Computed values

r²SCAN+rVV10 run on vanadium on W's site in free-standing monolayer 2H-WSe2 (remark: such values missed their lab check) finished: transition level above valence band (+1/0) = -0.25 eV, transition level below conduction band (+1/0) = 1.96 eV, transition level relative to the vacuum level (+1/0) = -5.60 eV, transition level above valence band (0/-1) = 0.50 eV, transition level below conduction band (0/-1) = 1.20 eV, transition level relative to the vacuum level (0/-1) = -4.85 eV
r²SCAN run on a-InGaZnO₄ (low density, 4.75 g/cc), O atom (bonded to 2 In, 1 Ga and 1 Zn; to 2 In and 1 Ga without the defect; 3.32 Å from the defect) at an O vacancy (charge 0; the missing O was bonded to 2 In and 1 Ga; nearest metals In at 1.5 Å, Ga at 1.9 Å, Zn at 3.0 Å, In at 3.1 Å and Ga at 3.4 Å) (remark: not checked against measurements; a learned potential made the glass; includes a lasting rearrangement of the glass; with the core hole its sign may differ) finished: initial-state O 1s binding-energy shift (relative to its element's mean in the defect-free film) = -0.05 eV, initial-state O 1s binding-energy shift (relative to the same atom without the defect) = 0.12 eV
DFT-LDA run on SmScO₃ (Pnma) finished: static dielectric constant (at 0 K) = 23.6
rev-vdW-DF2 run on reaction Ti(HI)N* → TiN* + HI* on N/Ti-terminated TiN(100) finished: Ti-I distance in the transition state (breaking bond) = 3.37 Å, magnitude of the transition state's imaginary frequency (rigid slab) = 21 cm-1, net Bader charge on the adsorbate in the transition state = -0.19 e, zero-point correction to the forward barrier = 0.02 eV
RPBE ΔSCF on r²SCAN+rVV10 geometries run on O-precovered Ru(0001) (0.25 ML, hcp sites, 2×2), F atom (bonded to Mo; one of 3 alike) of intact adsorbed MoF6, adsorbate coverage of 0.99 per nm² (remark: not checked against measurements; partly dissociated, with a bond stretched by over 18%) finished: core-level F 1s binding-energy shift (relative to F bonded to Mo in gaseous MoF6, after adding the adsorbate-free surface's work function) = -4.59 eV
B2GP-PLYP-D3(BJ)//ωB97X-D3(BJ) run on gas-phase dissociative ionization e⁻ + Hf(OiPr) → Hf + OiPr⁺ (rearranged) + 2 e⁻ (remark: not checked against measurements; an atom's spin-orbit lowering may be too small) finished: thermochemical threshold energy at 0 K = 11.02 eV
RPBE on rescaled r²SCAN geometries run on ZrSi₂ (Cmcm), neutral Zr vacancy (VZr), reference state for the removed atom: pure Zr (remark: not checked against measurements) finished: formation energy = 3.37 eV
ωB97X-D3(BJ) run on gaseous PtO(OH)⁻, triplet, anion of: hydroxooxoplatinum finished: zero-point energy = 0.396 eV
r²SCAN run on t-phase ZrO₂ (P42/nmc) doped with 3.12% Ta (cation-site basis) and 1.56% N (anion-site basis), σ = 0, single SQS configuration, Zr₃₁TaO₆₃N (remark: not checked against measurements) finished: mean optical permittivity = 5.14
LAK on r²SCAN geometries run on amorphous phase of In-Ga-Zn-O with 3:2:1 cation stoichiometry, In atom (neighbours O at 2.13, 2.17, 2.23, 2.25, 2.27 and 2.29 Å; nearest metal Ga at 3.16 Å; 5.07 Å from the defect) at an O vacancy (charge +1; the missing O was bonded to 1 In, 2 Ga and 1 Zn; nearest metals In at 2.0 Å, Ga at 2.0 Å, Zn at 2.5 Å, Ga at 2.5 Å and Ga at 3.5 Å) (remark: a learned potential made the glass; this form is never the stable one in HSE06) finished: net s spin on the atom (in its PAW sphere) = 0.001 electrons, net p spin on the atom (in its PAW sphere) = 0.000 electrons, net d spin on the atom (in its PAW sphere) = 0.000 electrons
r²SCAN on HSE06 geometries run on monoclinic HfO₂, Hf vacancy (VHf), charge -1, spin 1/2, about C1 symmetry, nucleus: Hf with 7 O at 2.02 to 2.26 Å, 3.1 Å from the atom with the most spin (remark: the state is in doubt) finished: net spin on the atom (in its Voronoi cell) = 0.001 electrons
r²SCAN+rVV10 run on hydroxylated hexagonal La2O3(0001), with 10.0 OH per nm², reaction O-Hf(NMe2)3* + H2O → O-Hf(NMe2)2(OH)* + HNMe2 (co-reactant's ligand exchange; following O-H* + Hf(NMe2)4 → O-Hf(NMe2)3* + HNMe2; the grafted Hf is bonded to one O and two OH of the surface), 1.20 nm² cell (remark: this method missed its lab check on barriers; a higher saddle may lie on the way; the saddle covers only a later part of the step) finished: activation barrier (from the start of the path) = 0.54 eV, transition-state energy (relative to the separated reactants) = -0.80 eV, reverse barrier (from the adsorbed products) = 0.01 eV, overall barrier (largest rise from any state to a later one, desorption included) = 0.66 eV
r²SCAN+rVV10 run on clean RuAl(110), Si atom (in H4NSi3; bonded to H and N, and to 2 Ru and 2 Al of the surface) of reacted trisilylamine (split into H4NSi3 (on Al and Ru) and 5 × H (on Ru)), adsorbate coverage of 1.00 per nm² (remark: other products may be lower) finished: bond length Si-H = 1.49 Å, bond length Si-N = 1.77 Å, shortest bond length Si-Ru (to the surface) = 2.48 Å, longest bond length Si-Ru (to the surface) = 2.66 Å, shortest bond length Si-Al (to the surface) = 2.53 Å, longest bond length Si-Al (to the surface) = 2.55 Å
r²SCAN+rVV10 with PBEsol's Born charges and ε∞ run on perovskite-phase LaAlO₃, (111)-oriented single-domain C2/c film, misfit strain u_m = 0%, pseudocubic axes ordered a ≤ b ≤ c, 0 K, fixed-strain boundary conditions (remark: not checked against measurements; its symmetry isn't settled) finished: permittivity between fields of ±1 MV/cm (normal to the film) = 25.6, polarization induced by 1 MV/cm (normal to the film) = 2.18 μC/cm², energy density stored at 1 MV/cm (normal to the film) = 1.09 J/cm³
HSE run on cubic diamond (C), complex formed by an interstitial H atom and N at a substitutional site (Hᵢ–N(C)), charge +1, spin 1/2, about C3v symmetry, nucleus: C with 4 C at 1.48 to 1.55 Å, 1.48 Å from the atom with the most spin, mean of 3 alike finished: isotropic ¹³C hyperfine coupling a = -18.6 MHz, axial ¹³C hyperfine coupling b (A∥ = a + 2b) = 2.07 MHz, net spin on the atom (in its Voronoi cell) = 0.003 electrons, net s spin on the atom (in its PAW sphere) = -0.003 electrons, net p spin on the atom (in its PAW sphere) = -0.005 electrons
rev-vdW-DF2 run on reaction Ru(tmm)(CO)3* → Ru(tmm)(CO)2* + CO* on Ru/Si-terminated CsCl-type RuSi(110), tmm: trimethylenemethane (remark: the saddle is mainly another motion than the bond's breaking) finished: Ru-C distance in the transition state (breaking bond) = 1.93 Å, magnitude of the transition state's imaginary frequency (rigid slab) = 24 cm-1, net Bader charge on the adsorbate in the transition state = -0.30 e, zero-point correction to the forward barrier = -0.03 eV
transition-state theory on rev-vdW-DF2//r²SCAN+rVV10 run on amorphous TiO2 with 4.1 OH per nm², MoO2Cl2 adsorbed on a full inhibitor layer of ethanol (bound by EtOH + OH* → C2H5O* + H2O; 4.1 per nm²), less one molecule per cell,, 1.46 nm² cell (remark: not checked against measurements; one patch of a glass that a learned potential made; with estimated vibrations) finished: Arrhenius activation energy of molecular desorption (400 °C) = 1.18 eV, log10 of the rate constant of molecular desorption in s⁻¹ (250 °C) = 6.5, log10 of the rate constant of molecular desorption in s⁻¹ (400 °C) = 9.0, log10 of the rate constant of molecular desorption in s⁻¹ (550 °C) = 10.6
HSE06-D3(BJ) on r²SCAN+rVV10 geometries run on individual He atom on a suspended, defect-free single-layer h-BN membrane (remark: r2SCAN+rVV10 missed its lab check on the few such cases measured; partly strain, at r2SCAN+rVV10's lattice constant) finished: energy relative to the free gas (at the transition state for passing through) = 9.12 eV, barrier to pass through the sheet from its physisorption well = 9.14 eV
ωB97M-V without VV10//ωB97X-D3(BJ) run on gaseous PbI4, name: lead tetraiodide finished: dipole moment = 0.01 D
r²SCAN run on MgO, Sb atom occupying a Mg lattice site (SbMg) finished: distance from the Sb atom to its nearest neighbour, O (charge +3) = 1.99 Å, displacement of the Sb atom from the lattice site (charge +3) = 0.01 Å, distance from the Sb atom to its nearest neighbour, O (charge 0) = 2.28 Å, displacement of the Sb atom from the lattice site (charge 0) = 0.02 Å, distance from the Sb atom to its nearest neighbour, O (charge -1) = 2.21 Å, displacement of the Sb atom from the lattice site (charge -1) = 0.40 Å
LAK on r²SCAN geometries run on amorphous gallium zinc oxide with an atomic Ga:Zn ratio of 5:1, Ga atom (neighbours O at 1.87, 1.89, 1.89 and 1.96 Å; H at 1.74 Å; nearest metal Ga at 2.87 Å; 1.74 Å from the defect) at an O vacancy holding one H (charge 0; as H on metal; the missing O was bonded to 3 Ga; nearest metals Ga at 1.6 Å, Ga at 1.8 Å, Ga at 2.3 Å, Ga at 3.4 Å and Ga at 3.5 Å) (remark: a learned potential made the glass; this form is never the stable one in HSE06) finished: net s spin on the atom (in its PAW sphere) = 0.010 electrons, net p spin on the atom (in its PAW sphere) = 0.012 electrons, net d spin on the atom (in its PAW sphere) = 0.005 electrons
HSE06 ΔSCF on r²SCAN+rVV10 geometries run on α-cristobalite SiO₂ (101) with a trimethylsiloxy grafting density of 2.4 nm⁻² and a surface OH density of 2.4 nm⁻², surface Si atom (bonded to O and 2 C, and to O of the adsorbate; 1.3 Å below the adsorbate-free surface's top heavy atom) beside reacted H2O2 (split into CH4O (with CH3 from the slab, with no bond to the surface) and OH (on Si)), adsorbate coverage of 0.61 per nm² (remark: its lab check passed, but had no case like this; one of several forms of this termination; other products may be lower) finished: core-level Si 2p3/2 binding energy (from the vacuum level of the adsorbate-free surface, calibrated to one measured line) = 105.93 eV, core-level Si 2p3/2 binding-energy shift (relative to the substrate's own line) = -1.93 eV
transition-state theory on r²SCAN+rVV10 run on amorphous Si3N4 with 4.3 NH2 and 4.3 NH per nm², (cyclopentadienyl)tris(dimethylamido)hafnium adsorbed on a full inhibitor layer of benzotriazole (bound by benzotriazole + NH2* → C6H4N3* + NH3; 3.4 per nm²), 1.16 nm² cell, gas at 10 Pa (remark: not checked against measurements; one patch of a glass that a learned potential made; the slab has a lower form; with estimated vibrations) finished: log10 of the equilibrium fractional coverage by the intact molecule, ignoring reactions (250 °C) = -8.9
HSE run on AlN, complex formed by an interstitial H atom and a C atom occupying a N lattice site (Hᵢ–C(N)), charge +1, spin 1/2, about Cs symmetry, nucleus: C with 1 H at 1.10 Å and 4 Al at 2.00 to 2.22 Å, part of the defect and with the most spin finished: principal ¹³C hyperfine value (smallest in size) = -14.8 MHz, principal ¹³C hyperfine value (middle in size) = -16.5 MHz, principal ¹³C hyperfine value (largest in size) = 150 MHz, core-polarization part of the isotropic ¹³C hyperfine coupling = -61.9 MHz
r²SCAN-D4//PBE0-D3(BJ) run on gas-phase reaction Sb(OiPr)3 + H2O → Sb(OH)(OiPr)2 + iPrOH (remark: not checked against measurements; the barrier from the reactants' complex may be much higher) finished: activation enthalpy at 298 K (one step, from separated reactants) = 17.9 kJ/mol
r²SCAN run on wurtzite AlN with Mg and Zr substituting for 12.5% and 12.5% of all cations, respectively, and confined to every second (0001) plane, monodomain state, Al₃₆Mg₆Zr₆N₄₈ cell at its equilibrium lattice parameters (remark: not checked against measurements) finished: elastic constant C11 = 325 GPa, elastic constant C12 = 132 GPa, elastic constant C13 = 114 GPa, elastic constant C33 = 287 GPa, elastic constant C44 = 96 GPa
transition-state theory with Eckart tunneling on ωB97M-V//ωB97X-D3(BJ) run on silylation channel of the gas-phase CoCl₂ + SiH₄ reaction leading to Co(SiH₃)Cl + HCl (remark: not checked against measurements) finished: log10 of the rate constant in cm³ molecule⁻¹ s⁻¹ (100 °C, high-pressure limit) = -30.7, log10 of the rate constant in cm³ molecule⁻¹ s⁻¹ (200 °C, high-pressure limit) = -26.5, log10 of the rate constant in cm³ molecule⁻¹ s⁻¹ (300 °C, high-pressure limit) = -23.8, log10 of the rate constant in cm³ molecule⁻¹ s⁻¹ (400 °C, high-pressure limit) = -21.8
r²SCAN run on ordered Hf₀.₅Zr₀.₅O₂ (Pc), Zr vacancy (VZr), spin state with total moment 1 μB for defect charge -1 and 0 μB for defect charge -2 (remark: this method missed its lab check) finished: transition level above valence band (-1/-2) = 1.07 eV, transition level below conduction band (-1/-2) = 3.40 eV
B3LYP-D4/C-PCM with no outer waters run on [Si(C₄H₃O₆)(OH)₃]²⁻(aq), trigonal bipyramidal, singlet, ligand bound by 1 alcohol O and 1 carboxyl O, protonated at alcohol O; ligand, in any protonation state: L-tartrate finished: O-H bond length of the most positive H = 0.968 Å, zero-point energy = 326.8 kJ/mol, coordination number of Si = 5
r²SCAN-D4//ωB97X-D3(BJ) run on bimolecular gas-phase O-transfer step from RhCl(CO)₂ + N₂O to RhOCl(CO)₂ + N₂ (remark: the same calculation in ωB97M-V missed its lab check on transition metals' reaction enthalpies) finished: reaction enthalpy at 298 K = -31.3 kJ/mol
HSE run on wurtzite GaN (P63mc), Sc on Ga's site next to a vacancy of N, net spin 0 μB at charge +3 and 1 μB at charge +2, in a metastable form at charge +3 (remark: the pair isn't bound at some charges; such values missed their lab check) finished: relaxation energy (charge +3, from the geometry of charge +2) = 0.67 eV, Huang Rhys factor (charge +3, from the geometry of charge +2) = 28, effective phonon energy (charge +3, along the +3/+2 configuration coordinate) = 20 meV, relaxation energy (charge +2, from the geometry of charge +3) = 0.76 eV, Huang Rhys factor (charge +2, from the geometry of charge +3) = 30, effective phonon energy (charge +2, along the +3/+2 configuration coordinate) = 22 meV
RPBE//rev-vdW-DF2 run on (100) Rh₂Si surface (Pnma), outer planes as cut: Rh/Si/Si/Rh at depths of 0.0/0.3/0.7/1.0 Å, axes: 5.5 × 3.9 × 7.4 Å (remark: not checked against measurements) finished: surface energy (at mid-range chemical potentials) = 1.63 J/m²